- bare Ru(0001) as against amorphous Ta2O5 with 4.7 × 10¹⁴ OH/cm², initial uptake of bis(ethylcyclopentadienyl)ruthenium after the inhibitor acetylacetone (enol) (100 Pa; a full layer wherever it stays), precursor at 10 Pa: transition-state theory on r2SCAN+rVV10 (no better than guessing on published processes) (remark: this method missed its lab check on sticking probabilities; first steps on ideal surfaces, not a film's selectivity; one patch of a glass that a learned potential made; the slab has a lower form; this approach missed its lab check on selectivity; uptake on Ru(0001) is rough) log10(R_Ru(0001)/R_Ta2O5) for uptake at 150 °C 16.1
- AlF3* → AlF2* + F* on Al/Co-terminated CoAl(110): optB88-vdW//rev-vdW-DF2 (remark: the same calculation in rev-vdW-DF2 missed its lab check) activation energy from the adsorbed reactant 0.67 eV, transition-state energy referenced to the vapor-phase reactant -1.25 eV
- elementary step CH3C* + * → CH3* + C* on Ru(10-15): rev-vdW-DF2 (remark: this method missed its lab check) activation energy from the adsorbed reactant 1.09 eV
- oxygen-deficient ferroelectric o-phase HfO2 (Pca2_1), uncompensated, O-site vacancy fraction 1.56%, (111) film at +2% biaxial strain, Hf32O63 cell, uniform polarization reversal with oxygen crossing the cation planes, through Pbcm: r2SCAN+rVV10 (remark: this method missed its lab check; real films switch at far lower fields) intrinsic coercive field from max. dE/dP along the path, forward switching 17.7 MV/cm, Ec,int from the path's maximum slope, backward direction 17.7 MV/cm
- transition state of the gas-phase reaction CoCp(CO) + SiH3NHSiH3 → CoH(N(SiH3)2)Cp(CO), singlet path; second reactant: a molecular model of an imide bridge; surface modeled: silicon nitride: ωB97X-D3(BJ) H-N distance (breaking bond) 1.51 Å, bond order (Mayer) of the H–N bond undergoing cleavage 0.20, d(Co–H) of the forming bond 1.46 Å, Mayer's bond order for the nascent cobalt-hydrogen bond 0.66, d(Co–N) of the forming bond 1.95 Å, Mayer's bond order for the nascent cobalt-nitrogen bond 0.60
- fivefold-coordinated site on GaF3(01-12), reaction GaI2* + F* + HI(g) → GaI3* + HF(g) at a top Ga atom (originally bonded to 5 F), 2.01 nm² cell: rev-vdW-DF2//r2SCAN+rVV10 (remark: not checked against measurements; a state may be metastable) energy of reaction for ligand uptake 0.38 eV
- boron nitride (BN) (space group F-43m), 1/6[11-2](111) slip, in the glide set, under 3% tensile strain along the plane's normal, counting the work against that constant stress: r2SCAN (remark: not checked against measurements) unstable stacking energy, atoms relaxed only perpendicular to the fault plane 3412 mJ/m², fractional slip displacement at the energy maximum, relaxed only along the plane normal 0.5, theoretical shear strength from the maximum slope of the γ-surface slip path, with relaxation only perpendicular to the slip plane 75.85 GPa, GSFE at full slip (normal relaxation only) 110 mJ/m²
- gas-phase reaction vtms → SiH(CH3)3 + C2H2, vtms: vinyltrimethylsilane, SiC5H12: ωB97M-V//PBE0-D3(BJ) (remark: not checked against measurements) enthalpy change for the reaction at 298 K 181.7 kJ/mol
- reaction HiPr-amd* → iPr-amd* + H* on Al/Ni-terminated NiAl(110), HiPr-amd: N,N'-diisopropylacetamidine, iPr-amd: N,N'-diisopropylacetamidinate: harmonic transition-state theory on RPBE//rev-vdW-DF2 log10 of the rate constant of the forward reaction in s⁻¹ at 200 °C 2.7, log10 of the rate constant of the forward reaction in s⁻¹ at 300 °C 4.4, log10 of the rate constant of the forward reaction in s⁻¹ at 400 °C 5.6, log10 of the reverse reaction rate per site in s⁻¹ at unit coverages and 300 °C 6.2, log10 of the reaction probability per incident gas molecule at 300 °C -14.6
- SiBrI3/TiSi(210) adsorption system (Si-terminated surface, crystal axes chosen so that b < c < a): RPBE//rev-vdW-DF2 (remark: the same calculation in rev-vdW-DF2 missed its lab check; an adsorbate has partly split; some starts fell apart, so it may be short-lived) adsorption energy E_ads (negative = bound) -0.85 eV, formation energy relative to HBr(g), SiH4(g), HI(g) and H2(g) -3.24 eV
- bare amorphous InGaZnO4, etch step CH2F2(g) → CH2F (on 1 O) + F (on 2 Zn) (CH2F2 breaking its C-F bond), 1.16 nm² cell: r2SCAN+rVV10 (remark: one patch of a glass that a learned potential made) vacuum-referenced highest occupied eigenvalue of the slab prior to the step -7.24 eV, lowest unoccupied level of the slab relative to the vacuum level before reaction -5.32 eV, Δμ⊥ per cell (initial surface → TS, outward positive) 0.09 e Å
- gas-phase reaction Ca(NMe2)2 → CaH(NMe2) + MeN=CH2: r2SCAN-D4//PBE0-D3(BJ) (remark: not checked against measurements; the saddle lies below the separated products) one-step enthalpy of the transition state relative to the reactants at 298 K 92.9 kJ/mol
- aqueous cleavage of the Zn-O bond of Zn(OH)(H2O)2-OZn(OH)(H2O)2 (a cluster model of an oxide of In, Ga, Zn or Sn, such as IGZO or ITO) by Cl⁻, 3 further explicit waters, etchant at 1 mol/L, a path on which the metal first binds the new group: ωB97M-V/C-PCM//B3LYP-D4 (remark: this method missed its lab check; the change with temperature is unreliable; the metal has fewer neighbors than in many solids, so may react far more easily than its film; the metal may hold too few waters; ωB97M-V's barriers on metals are below measured ones; forms with a further bridge, which can be much lower, were left out) log10 of the Eyring rate constant per bond (s⁻¹) at 80 °C and 1 M etchant 8.6
- H-terminated Ge(110) (one H per surface Ge atom), etch step (*Ge)(*GeH)2GeH + HCl(g) → (*Ge)(*GeH)2GeCl + H2(g) (HCl replacing H), 1.36 nm² cell: r2SCAN+rVV10 (remark: this method missed its lab check on barriers; a state may be no true minimum) energy barrier for the back reaction from the adsorbed product complex 1.90 eV
- the reaction Rh(MeCp)(chd)* → Rh(chd)* + (MeCp)* on Rh(211), chd: 1,3-cyclohexadiene: r2SCAN+rVV10//rev-vdW-DF2 (remark: this method puts whole depositions too far uphill; the slab's lower magnetic state isn't used) reaction energy at infinite separation of the adsorbed species -2.08 eV
- gas-phase abstraction MoH2Cp2 + CH3 → MoHCp2 + CH4: r2SCAN-D4//ωB97X-D3(BJ) (remark: the same calculation in ωB97M-V missed its lab check on transition metals' reaction enthalpies) molar reaction enthalpy ΔrH at T = 298 K -139.5 kJ/mol
- gaseous WS3, name: tungsten trisulfide: ωB97M-V without VV10//ωB97X-D3(BJ) (remark: not checked against measurements) mean electronic polarisability at zero frequency 15.9 Å3
- SF4 adsorbed on Si(111), with one H on each top Si atom, coverage 0.87 per nm², intact: r2SCAN+rVV10 Bader charge on the adsorbate (net, positive for electron loss) -0.04 e, vacuum level shift ΔE_vac due to adsorption 0.22 eV
- zinc-blende SiGe (space group F-43m), interstitial H, an ordered alloy, charge +1, C3v symmetry, local vibrational mode: the 3rd highest of 3, a bend or wag of H across its bonds to Si and Ge, 2-fold degenerate, in a phonon gap: r2SCAN (remark: its lab check passed, but had no case like this; less sure, as it changed much in a smaller cell) vibrational frequency in the harmonic approximation 303 cm-1
- CsCl-type IrAl(110) / about 10 Å of melt-quenched TaN / CsCl-type IrAl(110) junction, the lowest in energy of 3 small samples, listed from the bottom up, close-packed rows parallel: PBEsol with spin–orbit coupling + Landauer transport (remark: the same calculation in r2SCAN missed its lab check on sharp joins of pure metals; a learned potential made the glass) Sharvin-corrected specific resistance 16.5 fΩ m², mean electron reflection probability 83.4 %, area-normalised Landauer conductance, G/A 0.05042 ×10¹⁵ S/m²
- hafnium zirconate (HfZrO4) (space group Pc), Co-for-Hf substitution, an ordered alloy, in its lowest form at each charge: DD-r2SCAN (remark: the supercell may bias an open shell's anisotropy; not checked against measurements) sensitivity of the defect formation energy to biaxial tensile strain in the (001) plane, charge state -3, electron chemical potential at the VBM -51 meV/%, strain sensitivity of the charged-state formation energy at the VBM, q = -3, uniaxial tensile stress along [100], signed per unit tensile strain 38 meV/%
- the gas-phase dissociative ionization e⁻ + IrO2I → IrOI + O⁺ + 2 e⁻: PBE0-D3(BJ)//ωB97X-D3(BJ) (remark: not checked against measurements; includes a large, rough spin-orbit shift; a ground state's spin is unsure) thermochemical threshold at 0 K 18.92 eV
- exchange reaction InF3(g) + SiH2Cl2(g) → InClF2(g) + SiH2ClF(g): PW6B95-D3(BJ)//ωB97X-D3(BJ) (remark: not checked against measurements) molar reaction enthalpy ΔrH at T = 298 K -106.2 kJ/mol
- SiH3CH2CHCH2 adsorbed on Ni/Si-terminated NiSi(111): rev-vdW-DF2 (remark: this method missed its lab check on binding energies; some starts fell apart, so it may be short-lived) free energy of adsorption with harmonic vibrational contributions at 200 °C and 10 Pa -0.30 eV, free energy of adsorption with harmonic vibrational contributions at 300 °C and 10 Pa -0.01 eV, free energy of adsorption with harmonic vibrational contributions at 400 °C and 10 Pa 0.27 eV
- polar orthorhombic (Pca21) ZrO2 with Nd on 6.25% of the cation sites and compensating vacancies on 1.56% of the O sites, stress-free, one quasi-random Zr30Nd2O63 cell: r2SCAN+rVV10 (remark: not checked against measurements) bulk modulus (Voigt–Reuss–Hill average) 198 GPa, isotropic aggregate shear modulus, (GV + GR)/2 98 GPa
- gaseous PdCpF, name: (cyclopentadienyl)fluoropalladium: r2SCAN-D4//ωB97X-D3(BJ) (remark: not checked against measurements; a ground state's spin is unsure) first vertical ionization energy 8.02 eV, adiabatic ionisation energy 7.73 eV, VEA 1.43 eV, adiabatic electron affinity 1.93 eV
- indium(III) arsenide (InAs), F-for-As substitution, charge +2, F relaxed off the site, no free-carrier scattering, 1e20 defects/cm³, 300 K, relaxation-time approximation: HSE06 (partly with r2SCAN force constants) + T-matrix and Boltzmann transport (remark: the same calculation in r2SCAN missed its lab check on dopants that give free carriers; the defect's scattering is probably a little low) phonon frequency at 50% thermal conductivity accumulation 0.74 THz, phonon MFP at 50% thermal conductivity accumulation 300 nm
- 4H-SiC (space group P63mc), Fe on C's site, on the 2a site with 4 Si neighbours at a mean 1.89 Å: HSE06 (remark: less sure for a partly filled d or f shell; a charge may not be stable; the host's gap may be too narrow; this method missed its lab check) (-2/0) thermodynamic transition level above the valence band edge 2.96 eV, (-2/0) thermodynamic transition level below the conduction band edge 0.18 eV
- amorphous phase of In-Ga-Zn-O with 1:3:6 cation stoichiometry, Zn atom (bonded to 3 O and 1 H; to 4 O without the defect; 1.94 Å from the defect) at an O vacancy holding one H (charge +1; as H on metal; the missing O was bonded to 2 Ga and 2 Zn; nearest metals Ga at 1.9 Å, Zn at 2.1 Å, Zn at 2.5 Å, Ga at 3.0 Å and Zn at 3.1 Å): r2SCAN (remark: not checked against measurements; a learned potential made the glass; without the cell's charged background, about 0.2 eV higher per unit of positive charge; with the core hole its sign may differ) initial-state Zn 1s core-level binding energy shift relative to the Zn average in the defect-free film 0.17 eV, initial-state Zn 1s core-level binding energy shift relative to the same atom in the defect-free structure 0.49 eV
- Ru(C5H5)(CO)2Cl(cr), molecular crystal, space group P21/c, 4 formula units per primitive cell: r2SCAN-D4//rev-vdW-DF2 (remark: the same calculation in rev-vdW-DF2 missed its lab check on differences between like compounds) ΔE_sub (static, no vibrations) 96.3 kJ/mol, molar sublimation enthalpy Δ_subH_m(298 K) 90.8 kJ/mol, DFT-D4 dispersion term in the electronic sublimation energy 42.0 kJ/mol
- polar orthorhombic (Pca21) HfO2 with Gd on 6.25% of the cation sites, Ce on 3.12% of the cation sites and compensating vacancies on 1.56% of the O sites, stress-free, one quasi-random Hf29Gd2CeO63 cell, uniform polarization reversal with the polar and spacer layers swapping roles: r2SCAN (remark: not checked against measurements) energy difference between the reversed and initial states at fixed dopant positions 21.8 meV per formula unit, Ps along c (ΔP/2) 44.5 μC cm⁻²
- the reaction TaCl2* → TaCl* + Cl* on Al-terminated Al3Ta(110): RPBE//rev-vdW-DF2 activation energy from the adsorbed reactant 0.65 eV